DFT results

With PET-OMAD-S (machine-learned potential), we obtain for a (110)-oriented surface of sinoite (Si₂N₂O) (4.7 Å film) an E_surf of 1.88 J m⁻².